Simulation summary

DyNi(SO4)(OH)3 in Pnma, at 300 K by r2SCAN+U => heat-capacity-weighted anharmonic linewidth-to-frequency ratio in percent 2.7